DFT results

[LDA] KSnFI2 [P2_1/m, no. 11], -3% (001) biaxial strain: strain energy = 6.179 meV per atom, average in-plane normal stress (+ tensile, − compressive) = -1.201 GPa
[r2SCAN] Cu2B2S3Se [C2, no. 5], +2% biaxial strain in (001), no Poisson relaxation: strain energy = 9.613 meV per atom, average in-plane normal stress (+ tensile, − compressive) = 5.004 GPa
[r2SCAN+D3(BJ)] TaPtSe3Te [Cm, no. 8], -2.4% (100) biaxial strain: strain energy = 11.23 meV per atom, average in-plane normal stress (+ tensile, − compressive) = -3.269 GPa
[SevenNet-l3i5 (machine-learned potential)] GaAlNP [P3m1], -0.75% uniaxial strain along [11-20]: strain energy = 0.266 meV per atom, longitudinal stress in uniaxial tension (+) or compression (−) = -0.729 GPa
[MACE-MPA-0 (machine-learned potential)] Zn2OS [I-42d], -3.6% biaxial strain in the (100) plane: strain energy = 12.22 meV per atom, average in-plane normal stress (+ tensile, − compressive) = -3.542 GPa
[PET-OMat-S (machine-learned potential)] CuIr3 [Cmmm], +2.4% uniaxial strain along [100]: strain energy = 6.687 meV per atom, longitudinal stress in uniaxial tension (+) or compression (−) = 6.057 GPa
[r2SCAN] Sc2InAlN4 [C2/m, no. 12], -2.4% uniaxial strain parallel to [100]: strain energy = 7.936 meV per atom, longitudinal stress in uniaxial tension (+) or compression (−) = -9.368 GPa
[r2SCAN] BaCaBi2O4I2 [Amm2, no. 38], +1% (001) biaxial strain: strain energy = 1.609 meV per atom, average in-plane normal stress (+ tensile, − compressive) = 1.081 GPa
[Stillinger-Weber (force field)] Zn3S2Se [I-4m2, no. 119], -1% (100) biaxial strain: strain energy = 1.648 meV per atom, average in-plane normal stress (+ tensile, − compressive) = -1.288 GPa
[GFN1-xTB (tight binding)] zincblende AlAs, -1% (111) biaxial strain: strain energy = 1.818 meV per atom, average in-plane normal stress (+ tensile, − compressive) = -1.354 GPa
[PET-OMAD-S (machine-learned potential)] γ-TaNO, +1.2% (100) biaxial strain: strain energy = 4.117 meV per atom, average in-plane normal stress (+ tensile, − compressive) = 4.074 GPa
[PBEsol] RbAlPH [P6_3mc, no. 186], -1.5% (0001) biaxial strain: strain energy = 3.316 meV per atom, average in-plane normal stress (+ tensile, − compressive) = -1.688 GPa